Simulation summary

Within learned potential, on a structure that it relaxed and DFT didn't, BaPdP(100) surface [#14] is found to have an adsorption energy of H by a learned potential, on a structure that it relaxed and DFT didn't of 0.25 eV.
Within learned potential, on a structure that it relaxed and DFT didn't, Hf2Ga2C(0001) surface [#164] is found to have an adsorption energy of H by a learned potential, on a structure that it relaxed and DFT didn't of -0.19 eV.
TaFeP(210) surface [#62] was studied in learned potential, on a structure that it relaxed and DFT didn't, where its adsorption energy of H by a learned potential, on a structure that it relaxed and DFT didn't equals -0.90 eV, its adsorption energy of N by a learned potential, on a structure that it relaxed and DFT didn't equals -0.81 eV and its adsorption energy of H less that of N by a learned potential, on a structure that it relaxed and DFT didn't equals -0.09 eV.
The (011) surface of CoAs [Pnma] was studied in learned potential, on a structure that it relaxed and DFT didn't, where its adsorption energy of H by a learned potential, on a structure that it relaxed and DFT didn't equals 0.03 eV, its adsorption energy of HCOO by a learned potential, on a structure that it relaxed and DFT didn't equals -0.43 eV and its adsorption energy of H less that of HCOO by a learned potential, on a structure that it relaxed and DFT didn't equals 0.46 eV.
TmCuAs2(114) surface [#139] was studied in learned potential, on a structure that it relaxed and DFT didn't, where its adsorption energy of H by a learned potential, on a structure that it relaxed and DFT didn't equals -0.28 eV, its adsorption energy of CH3 by a learned potential, on a structure that it relaxed and DFT didn't equals 0.71 eV and its adsorption energy of H less that of CH3 by a learned potential, on a structure that it relaxed and DFT didn't equals -0.99 eV.